an O vacancy near the interface of GeO2 on Ge(111), 0.6 Å into the amorphous GeO2 from interface 1, at a site bonded to 2 Ge by HSE06 (remark: one site in one model; shallow levels aren't counted) -> equilibrium charge state for any Fermi level position in the Ge gap 0.00 e